Simulation summary

compound & symmetry & method & remark & energy of mixing from SrAuZn3 and SrAuSi3 in the I4mm structure [meV/atom] \\
\hline
Sr2Au2ZnSi5 & Amm2 & r2SCAN & doubtful & 26.40 \\